Computed values

Task: estimate the GGA-PBEsol result for BaO2 in C2/m.
Answer: highest zone-centre vibration of the computed cell 916.4 cm⁻¹